Calculated properties

Calculations on beta-Pd3Mg [Pm-3m, No. 221] with r²SCAN + spin-orbit coupling (remark: not checked against measurements) yield a spin-summed Fermi surface area of 36.2 Å⁻², a Fermi velocity averaged over the Fermi surface of 5.89 ×10⁵ m/s and a density of states at the Fermi level of 0.904 states/(eV atom).

With TASK, we obtain for tetragonal Co2ScSi2 [I4/mmm, No. 139] (remark: not checked against measurements) a spin-summed Fermi surface area of 21.2 Å⁻², a Fermi velocity averaged over the Fermi surface of 5.28 ×10⁵ m/s and a density of states at the Fermi level of 0.383 states/(eV atom).

Calculations on fluorite-type CoSi2 [Fm-3m] with TASK (remark: not checked against measurements) yield a spin-summed Fermi surface area of 32.7 Å⁻², a Fermi velocity averaged over the Fermi surface of 8.63 ×10⁵ m/s and a density of states at the Fermi level of 0.303 states/(eV atom).

With DFT (PBEsol), we obtain for tetragonal AlZr2 [I4/mcm, No. 140] (remark: not checked against measurements) a spin-summed Fermi surface area of 25.3 Å⁻², a Fermi velocity averaged over the Fermi surface of 3.39 ×10⁵ m/s and a density of states at the Fermi level of 1.05 states/(eV atom).

With DFT (r2SCAN), we obtain for ScRuSi [Pnma] (remark: not checked against measurements) a spin-summed Fermi surface area of 22.5 Å⁻², a Fermi velocity averaged over the Fermi surface of 2.96 ×10⁵ m/s and a density of states at the Fermi level of 0.846 states/(eV atom).

With hybrid DFT (HSE06), we obtain for rhombohedral GaCu2Sr [R-3m, No. 166] (remark: not checked against measurements) a spin-summed Fermi surface area of 25.4 Å⁻², a Fermi velocity averaged over the Fermi surface of 9.59 ×10⁵ m/s and a density of states at the Fermi level of 0.440 states/(eV atom).

Calculations on CrB-type vanadium monoboride [Cmcm, No. 63] with DFT (PBEsol) (remark: not checked against measurements) yield a spin-summed Fermi surface area of 24.0 Å⁻², a Fermi velocity averaged over the Fermi surface of 4.56 ×10⁵ m/s and a density of states at the Fermi level of 0.303 states/(eV atom).

With DFT (PBEsol), we obtain for Ir2P [Fm-3m] (remark: not checked against measurements; the lattice has imaginary phonons at 295 K in one or more functionals) a spin-summed Fermi surface area of 33.6 Å⁻², a Fermi velocity averaged over the Fermi surface of 11.4 ×10⁵ m/s and a density of states at the Fermi level of 0.267 states/(eV atom).

With RPBE, we obtain for cubic Cu2LiGe [Fm-3m, No. 225] (remark: not checked against measurements) a spin-summed Fermi surface area of 31.0 Å⁻², a Fermi velocity averaged over the Fermi surface of 10.5 ×10⁵ m/s and a density of states at the Fermi level of 0.248 states/(eV atom).

With r²SCAN + spin-orbit coupling, we obtain for LiPtGa2 [Fm-3m] (remark: not checked against measurements) a spin-summed Fermi surface area of 25.9 Å⁻², a Fermi velocity averaged over the Fermi surface of 11.0 ×10⁵ m/s and a density of states at the Fermi level of 0.217 states/(eV atom).

With TASK, we obtain for Al2NiSc [Cmcm] (remark: not checked against measurements) a spin-summed Fermi surface area of 18.9 Å⁻², a Fermi velocity averaged over the Fermi surface of 5.86 ×10⁵ m/s and a density of states at the Fermi level of 0.364 states/(eV atom).

Calculations on L12 Rh3Ti with r²SCAN + spin-orbit coupling (remark: not checked against measurements) yield a spin-summed Fermi surface area of 42.8 Å⁻², a Fermi velocity averaged over the Fermi surface of 5.46 ×10⁵ m/s and a density of states at the Fermi level of 0.826 states/(eV atom).